Calculated properties

* CaZn4Si3 [P4/mmm], neutral Ca vacancy, simulation box of 32 atoms: r²SCAN density of states within about 0.4 eV of the Fermi level 0.208 states/eV per atom
* MnFe7 [I4/mmm], Cd-for-Mn substitution, 1/4 substitution: MVS (remark: doubtful: the result may owe much to the strain of another method's geometry) density of states within about 0.4 eV of the Fermi level 0.714 states/eV per atom, spin polarisation near the Fermi level -64.10 %, net spin moment of the cell 86.93 μB, largest spin moment on one atom 3.483 μB
* K2CdSnS4 [I-42m], (001) surface, 6.7 Å film: GGA-PBEsol surface energy 0.73 J/m2
* TaMnFeSn [F-43m]: r2SCAN+rVV10 computed band gap 0.60 eV
* ordered Fe3Ge0.5Si0.5 [P4/mmm]: GGA-PBEsol density of states within about 0.4 eV of the Fermi level 0.945 states/eV per atom, spin polarisation near the Fermi level -50.62 %, largest spin moment on one atom 2.134 μB
* Mg4La2PtCu [Amm2], Mn-for-Cu substitution, 1/4 substitution: TM density of states within about 0.4 eV of the Fermi level 0.625 states/eV per atom
* Co2Pt2NiAl [C2/m], (010) surface, 5.5 Å film: r²SCAN density of states within about 0.2 eV of the Fermi level 0.690 states/eV per atom, spin polarisation near the Fermi level -48.08 %, largest spin moment on one atom 2.068 μB
* rubidium pentafluoroantimonate [Cmcm], (001) surface, thickness t = 16.9 Å: HSE06 computed band gap 5.35 eV
* LaCu2GaSn [P4/nmm]: r²SCAN density of states within about 0.4 eV of the Fermi level 0.416 states/eV per atom
* KGeF3 [P21/m], neutral K interstitial, vs. pure elements, 30 atoms/cell: HSE06 (remark: doubtful: it includes the strain energy of another functional's geometry) formation energy 1.00 eV
* Ba3Ta2CrO9 [P-3m1]: r²SCAN formation energy -3.13 eV/atom
* Mg2ZnHgSe2Te2 [Amm2]: MACE-MPA-0 (machine-learned potential) formation energy -0.70 eV/atom
* Sr5CaSSe3Te2 [Cm]: HSE06 mean distance from Ca to its 6 nearest neighbours 3.113 Å, mean distance from Sr to its 6 nearest neighbours 3.182 Å
* Pt2SSe2Te [Cm], P-for-S substitution (site 1 of 2), 1/6 substitution: r2SCAN+D3(BJ) lattice constant a 12.13 Å, lattice constant b 3.772 Å, lattice constant c 12.46 Å, mean distance from the doped site to its 3 nearest neighbours 2.441 Å, change in volume per atom -1.715 %
* YPd2Si2 [I4/mmm], (100) surface, thickness t = 8.2 Å: GGA-PBEsol (remark: doubtful) density of states within about 0.2 eV of the Fermi level 0.583 states/eV per atom
* ordered Ba0.875Sr0.125S [P-6m2]: MACE-MPA-0 (machine-learned potential) transverse speed of sound in a polycrystal 2.209 km/s, elastic Debye temperature 228.9 K
* Cs3TeO3F3 [R3]: GGA-PBEsol computed widest gap near the Fermi level 2.857 eV, computed gap between filled and empty levels 2.857 eV
* TiPt2CuAl2 [P2/m], Fe-for-Pt substitution (12-fold site), 1/12 substitution: HSE03 (remark: doubtful) net spin moment of the cell 3.855 μB
* TiSi2C3 [Cm]: DD-r2SCANH computed widest gap near the Fermi level 2.387 eV, computed gap between filled and empty levels 2.387 eV
* Sc5MoN6 [C2/m], (010) surface, thickness t = 4.7 Å: r2SCAN+SOC (remark: doubtful: it includes the strain energy of another functional's geometry) surface energy 2.94 J/m2
* SrTaIr2Al [I-4m2], neutral antisite Al on the Ir sublattice, vs. pure elements, 25 atoms/cell: r²SCAN formation energy 1.76 eV
* MgBeSi2As2P2 [C2]: r2SCAN-L formation energy -0.34 eV/atom
* PtTe5, film with its surfaces parallel to the (100) planes, approx. thickness 10 Å, S instead of the outermost Te: GGA-PBEsol mean distance to the nearest neighbour 2.530 Å, height between the outermost atoms 7.117 Å, distance from a replaced site to the nearest atom of the rest of the film 2.360 Å
* ordered InAs0.4Sb0.6 [Imm2], (100) surface, thickness t = 9.0 Å: HSE06 electron affinity 3.71 eV